DFT results

crystal & space group & theory & result \\
\hline
nickel zinc arsenide Ni$_{9}$ZnAs$_{2}$ & P4/mmm, No. 123 & r2SCAN & elastic modulus C$_{33}$ 274.9 GPa; elastic modulus C$_{44}$ 102.1 GPa; Poisson's ratio (Voigt–Reuss–Hill average) 0.323; longitudinal sound speed in the polycrystalline material 5.798 km/s; transverse elastic wave velocity in the polycrystal 2.962 km/s; θ$_{D}$ from the mean sound velocity 443.0 K \\
intermetallic Nb$_{4}$Au$_{3}$ & P6/mmm, No. 191 & PBEsol & elastic modulus C$_{33}$ 362.4 GPa; elastic modulus C$_{44}$ 79.13 GPa; Poisson's ratio (Voigt–Reuss–Hill average) 0.336; longitudinal sound speed in the polycrystalline material 4.788 km/s; transverse elastic wave velocity in the polycrystal 2.382 km/s; θ$_{D}$ from the mean sound velocity 306.9 K \\
ytterbium silver phosphide YbAg$_{2}$P$_{2}$ & P$\bar{3}$m1, No. 164 & PBEsol & elastic modulus C$_{33}$ 121.7 GPa; elastic modulus C$_{44}$ 39.87 GPa; Poisson's ratio (Voigt–Reuss–Hill average) 0.321; longitudinal sound speed in the polycrystalline material 4.152 km/s; transverse elastic wave velocity in the polycrystal 2.134 km/s; θ$_{D}$ from the mean sound velocity 268.1 K \\
palladium gallium phosphide Pd$_{5}$GaP & P4/mmm, No. 123 & r2SCAN & elastic modulus C$_{33}$ 276.1 GPa; elastic modulus C$_{44}$ 66.35 GPa; Poisson's ratio (Voigt–Reuss–Hill average) 0.332; longitudinal sound speed in the polycrystalline material 5.168 km/s; transverse elastic wave velocity in the polycrystal 2.590 km/s; θ$_{D}$ from the mean sound velocity 352.7 K \\
scandium zinc silicide Sc$_{3}$Zn$_{4}$Si$_{2}$ & P$\bar{6}$2m, No. 189 & r2SCAN & elastic modulus C$_{33}$ 185.7 GPa; elastic modulus C$_{44}$ 96.56 GPa; Poisson's ratio (Voigt–Reuss–Hill average) 0.195; longitudinal sound speed in the polycrystalline material 6.370 km/s; transverse elastic wave velocity in the polycrystal 3.921 km/s; θ$_{D}$ from the mean sound velocity 506.8 K \\
Hf4Ru5In & P4/mmm & HSE06 & elastic modulus C$_{33}$ 379.4 GPa; elastic modulus C$_{44}$ 94.62 GPa; Poisson's ratio (Voigt–Reuss–Hill average) 0.269; longitudinal sound speed in the polycrystalline material 5.199 km/s; transverse elastic wave velocity in the polycrystal 2.924 km/s; θ$_{D}$ from the mean sound velocity 378.8 K \\
intermetallic Mg$_{4}$LaGa$_{3}$ & P4/mmm, No. 123 & HISS & elastic modulus C$_{33}$ 106.0 GPa; elastic modulus C$_{44}$ 41.20 GPa; Poisson's ratio (Voigt–Reuss–Hill average) 0.207; longitudinal sound speed in the polycrystalline material 5.096 km/s; transverse elastic wave velocity in the polycrystal 3.096 km/s; θ$_{D}$ from the mean sound velocity 359.8 K \\
α-silver gallate & R$\bar{3}$m, No. 166 & r2SCAN & elastic modulus C$_{33}$ 450.9 GPa; elastic modulus C$_{44}$ 14.07 GPa; Poisson's ratio (Voigt–Reuss–Hill average) 0.360 \\
CdGeCl$_{6}$ & R$\bar{3}$, No. 148 & HSE06 & elastic modulus C$_{33}$ 62.95 GPa; elastic modulus C$_{44}$ 15.87 GPa; Poisson's ratio (Voigt–Reuss–Hill average) 0.270; longitudinal sound speed in the polycrystalline material 3.624 km/s; transverse elastic wave velocity in the polycrystal 2.033 km/s; θ$_{D}$ from the mean sound velocity 234.4 K \\
Rb2CdSnTe4 & I-42m & PBEsol & elastic modulus C$_{33}$ 44.93 GPa; elastic modulus C$_{44}$ 7.63 GPa; Poisson's ratio (Voigt–Reuss–Hill average) 0.270; longitudinal sound speed in the polycrystalline material 2.384 km/s; transverse elastic wave velocity in the polycrystal 1.339 km/s; θ$_{D}$ from the mean sound velocity 135.5 K \\
lanthanum phosphide La$_{2}$P & I4/mmm, No. 139 & PBEsol & elastic modulus C$_{33}$ 132.1 GPa; elastic modulus C$_{44}$ 28.26 GPa; Poisson's ratio (Voigt–Reuss–Hill average) 0.271; longitudinal sound speed in the polycrystalline material 4.202 km/s; transverse elastic wave velocity in the polycrystal 2.357 km/s; θ$_{D}$ from the mean sound velocity 261.4 K \\
titanium iridium silicide Ti$_{2}$IrSi$_{2}$ & P4/mbm, No. 127 & HSE06 & elastic modulus C$_{33}$ 297.8 GPa; elastic modulus C$_{44}$ 135.1 GPa; Poisson's ratio (Voigt–Reuss–Hill average) 0.225; longitudinal sound speed in the polycrystalline material 6.980 km/s; transverse elastic wave velocity in the polycrystal 4.157 km/s; θ$_{D}$ from the mean sound velocity 562.9 K \\
Ca2PbI6 & P-31m & HSE06+D3 & elastic modulus C$_{33}$ 10.16 GPa; elastic modulus C$_{44}$ 2.82 GPa; Poisson's ratio (Voigt–Reuss–Hill average) 0.267 \\
intermetallic Ti$_{3}$V$_{3}$MoNi & R$\bar{3}$, No. 148 & PBEsol & elastic modulus C$_{33}$ 196.2 GPa; elastic modulus C$_{44}$ 44.66 GPa; Poisson's ratio (Voigt–Reuss–Hill average) 0.408; longitudinal sound speed in the polycrystalline material 5.715 km/s; transverse elastic wave velocity in the polycrystal 2.257 km/s; θ$_{D}$ from the mean sound velocity 315.2 K \\
intermetallic TaCu$_{2}$Al & P4/mmm, No. 123 & HSE06 & elastic modulus C$_{33}$ 182.6 GPa; elastic modulus C$_{44}$ 122.4 GPa; Poisson's ratio (Voigt–Reuss–Hill average) 0.284; longitudinal sound speed in the polycrystalline material 5.090 km/s; transverse elastic wave velocity in the polycrystal 2.794 km/s; θ$_{D}$ from the mean sound velocity 384.8 K \\
Ba$_{2}$CN$_{2}$H$_{2}$ & P$\bar{3}$m1, No. 164 & HSE06 & elastic modulus C$_{33}$ 69.18 GPa; elastic modulus C$_{44}$ 5.28 GPa; Poisson's ratio (Voigt–Reuss–Hill average) 0.367; longitudinal sound speed in the polycrystalline material 3.870 km/s; transverse elastic wave velocity in the polycrystal 1.774 km/s; θ$_{D}$ from the mean sound velocity 217.4 K \\